First-principles data

Crystal & Symmetry & System & Method & Remark & Result \\
\hline
YAgSeS & No. 156 & +0.5% biaxial strain in the (0001) plane & MS-B86bl & - & mean atomic volume 25.2 Å³/atom \\
Mg$_3$Cd$_2$O$_5$ & No. 71 & - & revTPSS & doubtful: it includes the strain energy of another functional's geometry & formation enthalpy -2.04 eV atom⁻¹ \\
V2Pd8NiRu & C2/m & +1.6% uniaxial strain along [010] & r2SCAN & - & lowest zone-center optical phonon frequency (negative if imaginary) -93.65 1/cm \\
Ag$_2$SrSnCl$_6$ & No. 146 & - & LDA (VWN) & - & electron effective mass 1.05 m₀ \\
Zn2Cd2STe3 & C2 & - & PET-MAD-S 1.6 (machine-learned potential) & - & bulk elastic modulus 47 GPa \\
ScPdAg & No. 107 & on the lattice of ScAuAg & r2SCAN & - & average nearest-neighbour interatomic distance 2.840 Å; mean Pd-site bond distance (CN = 10) 2.901 Å \\
CaCdAl$_8$O$_{14}$ & No. 5 & -0.75% uniaxial strain along [010] & PET-OMat-S (machine-learned potential) & - & strain energy 0.345 meV atom⁻¹; axial stress under uniaxial loading (tensile positive) -1.191 GPa \\
TiTaN2 & Pmmn & - & PBEsol & - & mean atomic volume 9.9 Å³/atom \\